Computed values

Calculations on ZrTiPd2Sn2 (space group P-4m2, #115) (pressure: 4 GPa) with DFT-PBEsol (remark: without LO-TO splitting) yield a top zone-centre optical mode of 241 cm⁻¹.